First-principles data

When monoclinic Hf₅Zr₂N₂ in No. 12 is calculated with r2SCAN meta-GGA, the calculated energy gap is 0.00 eV.
We ran HSE06 hybrid DFT on a (110)-oriented surface of cubic CuGaGe in No. 216 (4.1 Å film) and found that its calculated energy gap is 0.00 eV.
When a (110)-oriented surface of cubic RuCuAl₂ in No. 225 (8.4 Å film) is calculated with r2SCAN+SOC, the calculated energy gap is 0.00 eV.
When the (11-20) surface of CsSrSbBr6 in P312 (3.8 Å film) is calculated with vdW-DF2 (remark: doubtful: the cells may differ in a second way, such as a distortion that only some of them made, so their differences needn't come from the stated change), the calculated energy gap is 2.20 eV.
When a (110)-oriented surface of MnP-type PdGe (9.1 Å film) is calculated with HSE06 hybrid DFT, the calculated energy gap is 0.00 eV.
When a (112̄0)-oriented surface of rhombohedral CaPdCuGa in No. 160 (17.1 Å film) is calculated with r2SCAN meta-GGA, the calculated energy gap is 0.00 eV.
We ran AM05 on tetragonal HfRhNiZn in No. 119 and found that its calculated energy gap is 0.00 eV.
When a (010)-oriented surface of monoclinic RuSeTe in No. 14 (12.3 Å film) is calculated with HSE06 hybrid DFT, the calculated energy gap is 0.82 eV.
We ran HLE16 on rhombohedral MgPb₃S₂Se₂ in No. 160 and found that its calculated energy gap is 1.37 eV.
When a (110)-oriented surface of monoclinic MoAs₂ in No. 12 (6.1 Å film) is calculated with WC, the calculated energy gap is 0.00 eV. As measured, bulk MoAs2 (C2/m) has a band gap of 0 eV (a metal, no gap).
When Ba3Sr3Sn2Te8 in Pm is calculated with HSE06 hybrid DFT, the calculated energy gap is 1.44 eV.
When a (11-20) film of HfN (about 8 Å thick, with Ti for the outermost Hf) is calculated with HSE12, the calculated energy gap is 0.00 eV.
When a (100)-oriented surface of tetragonal BaSr₈Ca₄ in No. 87 (7.4 Å film) is calculated with r2SCAN meta-GGA, the calculated energy gap is 0.00 eV.
We ran vdW-DF-cx on rhombohedral BaZn₂Al in No. 160 and found that its calculated energy gap is 0.00 eV.
When a (100)-oriented surface of tetragonal Nb₂In₅ in No. 127 (15.0 Å film) is calculated with HSE12s+SOC, the calculated energy gap is 0.00 eV.
When tetragonal PuOs₂Si₂ in No. 139 is calculated with HSE03, the calculated energy gap is 0.00 eV.
When a (100)-oriented surface of tetragonal ScHf₂Si₂ in No. 127 (10.5 Å film) is calculated with HSE03+SOC, the calculated energy gap is 0.00 eV.
When a (100)-oriented surface of monoclinic Pd₅Se in No. 12 (7.7 Å film) is calculated with DFT-LDA, the calculated energy gap is 0.00 eV.
When tetragonal Cs₂Ga₃ in No. 139 is calculated with r2SCAN meta-GGA (remark: doubtful: the gap is so narrow that the bands may be crossed or inverted), the calculated energy gap is 0.04 eV.
We ran HSE06 hybrid DFT on the (100) surface of Ba3AuAg3 in C2/m (11.2 Å film) and found that its calculated energy gap is 0.00 eV.
When orthorhombic La₂Sb in No. 62 is calculated with r2SCAN+SOC, the calculated energy gap is 0.00 eV. Experimentally, La2Sb (I4/mmm) has a band gap of 0 eV (a metal, no gap).
When a (110)-oriented surface of tetragonal Ta₂RuNiSn₂ in No. 122 (4.3 Å film) is calculated with DFT (PBEsol), the calculated energy gap is 0.00 eV.
When triclinic Ba₃NiRu₂Ir₃Sb₅As in No. 1 is calculated with DFT (PBEsol), the calculated energy gap is 0.00 eV.
When orthorhombic ScAsO₄ in No. 63 is calculated with r2SCAN meta-GGA, the calculated energy gap is 3.54 eV.